{"formula": "lithium thioantimonate (Li3SbS4)", "sg": "I-42m", "xc": "r2SCAN shifted to the HSE06 gap", "refractive index at 589 nm (across c)": 2.20, "refractive index at 589 nm (along c)": 2.24}
{"formula": "C9H8N3O5SV", "sg": "P2_1/m", "xc": "r2SCAN+rVV10 shifted to the HSE06 gap", "refractive index at 589 nm (nearly perpendicular to the ab plane)": 3.49, "refractive index at 589 nm (along b)": 1.76, "refractive index at 589 nm (at 9° from a)": 2.11}
{"formula": "ThNBr", "sg": "P4/nmm", "xc": "r2SCAN+rVV10 shifted to the HSE06 gap", "refractive index at 589 nm (across c)": 2.47, "refractive index at 589 nm (along c)": 2.40}
{"formula": "PuSrTlCl6", "sg": "P-31c", "xc": "r2SCAN+rVV10 shifted to the HSE06 gap", "refractive index at 589 nm (across c)": 1.70, "refractive index at 589 nm (along c)": 1.67}
{"formula": "AgBa3F7", "sg": "Cmcm", "xc": "r2SCAN shifted to the HSE06 gap", "refractive index at 589 nm (along a)": 1.60, "refractive index at 589 nm (along b)": 1.58, "refractive index at 589 nm (along c)": 1.59}
{"formula": "C9H23N3Si", "sg": "P-1", "xc": "r2SCAN+rVV10 shifted to the HSE06 gap", "refractive index at 589 nm (at 53° from c)": 1.61, "refractive index at 589 nm (at 43° from b)": 1.62, "refractive index at 589 nm (at 47° from c)": 1.63}
{"formula": "C10H12N2O", "sg": "P-1", "xc": "r2SCAN+rVV10 shifted to the HSE06 gap", "refractive index at 589 nm (at 36° from b)": 1.52, "refractive index at 589 nm (at 37° from c)": 1.81, "refractive index at 589 nm (at 60° from b)": 2.30}
{"formula": "MnY2Ge4O12", "sg": "Cmme", "xc": "r2SCAN+U shifted to the HSE06 gap", "refractive index at 589 nm (along a)": 1.82, "refractive index at 589 nm (along b)": 1.84, "refractive index at 589 nm (along c)": 1.84}
{"formula": "Na4OsN3", "sg": "Cc", "xc": "r2SCAN shifted to the HSE06 gap", "refractive index at 589 nm (along b)": 1.85, "refractive index at 589 nm (at 9° from c)": 2.00, "refractive index at 589 nm (nearly perpendicular to the bc plane)": 2.22}
{"formula": "NiC8H12S4", "sg": "P-1", "xc": "r2SCAN+rVV10 shifted to the HSE06 gap", "refractive index at 589 nm (at 32° from c)": 0.28, "refractive index at 589 nm (at 60° from b)": 1.62, "refractive index at 589 nm (at 17° from a)": 2.51}
{"formula": "K2CsBr3", "sg": "P-3m1", "xc": "r2SCAN+rVV10 shifted to the HSE06 gap", "refractive index at 589 nm (across c)": 1.64, "refractive index at 589 nm (along c)": 1.65}
{"formula": "Sr2BiCuO6", "sg": "C2/m", "xc": "r2SCAN shifted to the HSE06 gap", "refractive index at 589 nm (at 7° from a)": 2.16, "refractive index at 589 nm (along b)": 2.72, "refractive index at 589 nm (nearly perpendicular to the ab plane)": 2.74}
{"formula": "Fe2LiCl6", "sg": "C2", "xc": "r2SCAN+U+rVV10 shifted to the HSE06 gap", "refractive index at 589 nm (at 32° from c)": 1.94, "refractive index at 589 nm (along b)": 1.99, "refractive index at 589 nm (at 43° from a)": 2.04}
{"formula": "Sn2Al2Se5", "sg": "C2/m", "xc": "r2SCAN+rVV10 shifted to the HSE06 gap", "refractive index at 589 nm (at 47° from c)": 2.86, "refractive index at 589 nm (at 19° from a)": 3.87, "refractive index at 589 nm (along b)": 4.04}
{"formula": "ScYNa2Te4", "sg": "P2/m", "xc": "r2SCAN shifted to the HSE06 gap + spin-orbit coupling", "refractive index at 589 nm (perpendicular to the ab plane)": 2.88, "refractive index at 589 nm (along b)": 3.45, "refractive index at 589 nm (along a)": 3.55}
{"formula": "AgB2F8", "sg": "C2/m", "xc": "r2SCAN+rVV10 shifted to the HSE06 gap", "refractive index at 589 nm (along b)": 1.45, "refractive index at 589 nm (at 21° from a)": 1.54, "refractive index at 589 nm (at 41° from c)": 1.82}
{"formula": "FeB12H12", "sg": "P-1", "xc": "r2SCAN+rVV10 shifted to the HSE06 gap", "refractive index at 589 nm (nearly perpendicular to the bc plane)": 1.76, "refractive index at 589 nm (at 10° from c)": 1.76, "refractive index at 589 nm (along b)": 1.96}
{"formula": "MnNi2Cl6", "sg": "C2/m", "xc": "r2SCAN+U+rVV10 shifted to the HSE06 gap", "refractive index at 589 nm (at 29° from a)": 1.87, "refractive index at 589 nm (at 44° from c)": 1.94, "refractive index at 589 nm (along b)": 1.94}
{"formula": "BaAgBiS3", "sg": "P21/m", "xc": "r2SCAN+rVV10 shifted to the HSE06 gap", "refractive index at 589 nm (perpendicular to the bc plane)": 2.95, "refractive index at 589 nm (along c)": 3.01, "refractive index at 589 nm (along b)": 3.10}
{"formula": "BiY3Li4S8", "sg": "R-3m", "xc": "r2SCAN shifted to the HSE06 gap + spin-orbit coupling", "refractive index at 589 nm (across c)": 2.72, "refractive index at 589 nm (along c)": 2.57}
{"formula": "PaBr3", "sg": "P-1", "xc": "r2SCAN+rVV10 shifted to the HSE06 gap", "refractive index at 589 nm (at 25° from b)": 1.82, "refractive index at 589 nm (at 53° from c)": 1.83, "refractive index at 589 nm (at 38° from c)": 2.27}
{"formula": "Rb3KAu2As2", "sg": "Pm", "xc": "r2SCAN+rVV10 shifted to the HSE06 gap", "refractive index at 589 nm (at 35° from a)": 2.63, "refractive index at 589 nm (at 51° from c)": 3.46, "refractive index at 589 nm (along b)": 3.49}
{"formula": "HgRbBrF2", "sg": "P2_1/m", "xc": "r2SCAN+rVV10 shifted to the HSE06 gap", "refractive index at 589 nm (along b)": 1.67, "refractive index at 589 nm (at 33° from c)": 1.69, "refractive index at 589 nm (at 23° from a)": 1.88}
{"formula": "Li3PdNp2S6", "sg": "C2/m", "xc": "r2SCAN shifted to the HSE06 gap", "refractive index at 589 nm (at 40° from a)": 2.32, "refractive index at 589 nm (at 46° from b)": 2.62, "refractive index at 589 nm (at 46° from c)": 2.65}